DFT results

r2SCAN run on Cu2 Pt3 (space group P-3m1), lithium replacing copper, 1 out of 14 finished: a-axis lattice constant = 2.714 Å, length of lattice vector c = 10.96 Å, doped-site bond distance d_avg, averaged over the 12 nearest neighbours = 2.681 Å, per-atom volume change ΔV/V0 = -0.044 %
r2SCAN run on P1 Pt3 Sr1 (space group C2/m), lanthanum replacing strontium, 1 out of 6 finished: a-axis lattice constant = 8.277 Å, b-axis lattice constant = 8.274 Å, length of lattice vector c = 5.409 Å
r2SCAN run on Hf1 N4 Ti2 Zr1 (space group P4/mmm), molybdenum replacing titanium, 1 out of 8 finished: a-axis lattice constant = 3.129 Å, length of lattice vector c = 8.838 Å, doped-site bond distance d_avg, averaged over the 6 nearest neighbours = 2.282 Å, per-atom volume change ΔV/V0 = 0.184 %
r2SCAN run on Mg2 Rh1 Zr1 (space group F-43m), cadmium replacing magnesium (next to 4 Mg and 4 Zr), 1 out of 16 finished: a-axis lattice constant = 6.611 Å, doped-site bond distance d_avg, averaged over the 8 nearest neighbours = 2.870 Å, per-atom volume change ΔV/V0 = 0.127 %
r2SCAN run on Ba1 Ga1 Pt1 Sn2 (space group I4mm), antimony replacing tin, 5% Sb substitution finished: a-axis lattice constant = 4.784 Å, length of lattice vector c = 11.03 Å, doped-site bond distance d_avg, averaged over the 4 nearest neighbours = 2.858 Å, per-atom volume change ΔV/V0 = 0.036 %
PBEsol run on Cu1 Sn2, (001) slab, thickness ≈ 12 Å finished: a-axis lattice constant = 4.008 Å, b-axis lattice constant = 5.333 Å, average nearest-neighbour interatomic distance = 2.676 Å, vertical distance between the top and bottom atoms = 10.09 Å
r2SCAN run on Al1 Co1 Li1 Nb1 (space group F-43m), hafnium replacing niobium, 1 out of 16 finished: a-axis lattice constant = 5.926 Å, doped-site bond distance d_avg, averaged over the 8 nearest neighbours = 2.609 Å, per-atom volume change ΔV/V0 = 0.371 %
r2SCAN run on In7PAs4Sb2 (space group P1) finished: a-axis lattice constant = 4.388 Å, b-axis lattice constant = 9.796 Å, length of lattice vector c = 10.76 Å
r2SCAN run on Hf3 O8 Zr1 (space group I-42m), indium replacing hafnium (site 2 of 2), 1 out of 12 finished: a-axis lattice constant = 5.081 Å, length of lattice vector c = 10.44 Å, doped-site bond distance d_avg, averaged over the 4 nearest neighbours = 2.110 Å, per-atom volume change ΔV/V0 = 0.737 %
PBEsol run on Bi2 Cl1 In1 Se4 (space group C2/m) finished: a-axis lattice constant = 12.78 Å, b-axis lattice constant = 4.040 Å, length of lattice vector c = 8.755 Å
r2SCAN run on Ge2 Ir1 Mg4 Rh1 (space group P-6m2), aluminum replacing germanium (next to 3 Ir), 1 out of 8 finished: a-axis lattice constant = 4.271 Å, length of lattice vector c = 8.769 Å, doped-site bond distance d_avg, averaged over the 3 nearest neighbours = 2.491 Å, per-atom volume change ΔV/V0 = 0.157 %
r2SCAN run on Al1 In1 Sb2 (space group Pm), tin replacing indium (site 3 of 3), 1 out of 12 finished: a-axis lattice constant = 7.823 Å, b-axis lattice constant = 4.504 Å, length of lattice vector c = 11.02 Å, doped-site bond distance d_avg, averaged over the 4 nearest neighbours = 2.873 Å, per-atom volume change ΔV/V0 = 0.718 %